hybrid DFT (HSE06) predicts that orthorhombic ReLi$_{5}$N$_{4}$ [Pmmn] has a calculated lowest direct bandgap of 4.09 eV.
hybrid DFT (HSE06) gives tetragonal Al$_{2}$SiTe [I$\bar{4}$2d] a calculated lowest direct bandgap of 1.58 eV.
hybrid DFT (HSE06) predicts that trigonal HfZnN$_{2}$ [P3m1] has a calculated lowest direct bandgap of 3.69 eV, a crystallographic density D$_{x}$ of 9.33 g/cm3 and an energy relative to competing phases of -45 meV atom⁻¹.
hybrid DFT (HSE06) gives trigonal Pb$_{2}$Li$_{2}$S$_{3}$ [P$\bar{3}$m1] a calculated lowest direct bandgap of 1.91 eV.
hybrid DFT (HSE06) predicts that Sr2AuSb [Fm-3m] has a calculated lowest direct bandgap of 0.97 eV and a bandgap calculated with spin–orbit coupling (SOC) of 0.73 eV.
hybrid DFT (HSE06) predicts that orthorhombic MgPb$_{2}$O$_{5}$ [Cmcm] has a calculated lowest direct bandgap of 1.88 eV, a bandgap calculated with spin–orbit coupling (SOC) of 1.56 eV, a crystallographic density D$_{x}$ of 7.50 g/cm3 and an energy relative to competing phases of 36 meV atom⁻¹.
hybrid DFT (HSE06) predicts that monoclinic Rb$_{2}$Mn$_{2}$C$_{12}$O$_{12}$·2H$_{2}$O [P2$_{1}$/c] has a calculated lowest direct bandgap of 3.65 eV.
hybrid DFT (HSE06) predicts that tetragonal GaSiO$_{3}$ [I4$_{1}$/a] has a calculated lowest direct bandgap of 4.46 eV and a bandgap calculated with spin–orbit coupling (SOC) of 4.44 eV.
hybrid DFT (HSE06) gives monoclinic BaGe$_{7}$N$_{10}$ [Pc] a calculated lowest direct bandgap of 3.94 eV, a bandgap calculated with spin–orbit coupling (SOC) of 3.85 eV, a crystallographic density D$_{x}$ of 5.21 g/cm3 and an energy relative to competing phases of 30 meV atom⁻¹.
hybrid DFT (HSE06) gives alpha-CuH$_{4}$P$_{2}$O$_{4}$ a calculated lowest direct bandgap of 4.67 eV.
hybrid DFT (HSE06) predicts that Bi2InNbO7 [Imma] has a calculated lowest direct bandgap of 3.12 eV, a bandgap calculated with spin–orbit coupling (SOC) of 2.73 eV, a crystallographic density D$_{x}$ of 8.16 g/cm3 and an energy relative to competing phases of 66 meV atom⁻¹. In the lab, Bi2InNbO7 (Fd-3m) shows an optical gap of 2.7 eV (powder, diffuse reflectance) and a band gap of 2.7 eV.
hybrid DFT (HSE06) gives monoclinic Ca$_{5}$Si$_{2}$N$_{6}$ [C2/m] a calculated lowest direct bandgap of 3.77 eV, a crystallographic density D$_{x}$ of 3.08 g/cm3 and an energy relative to competing phases of -33 meV atom⁻¹.
HSE06+D3 predicts that Zn4TeS3 [Pmm2] has a calculated lowest direct bandgap of 2.08 eV, a bandgap calculated with spin–orbit coupling (SOC) of 2.02 eV, a crystallographic density D$_{x}$ of 4.78 g/cm3 and an energy relative to competing phases of 39 meV atom⁻¹.
r2SCAN+U+rVV10 predicts that triclinic Ni$_{4}$Bi$_{3}$LaO$_{12}$ [P1] has a calculated lowest direct bandgap of 0.99 eV.
hybrid DFT (HSE06) predicts that rhombohedral InCdAsS [R3m] has a calculated lowest direct bandgap of 0.92 eV.
hybrid DFT (HSE06) gives rhombohedral SrTiB$_{2}$O$_{6}$ [R$\bar{3}$] a calculated lowest direct bandgap of 4.96 eV.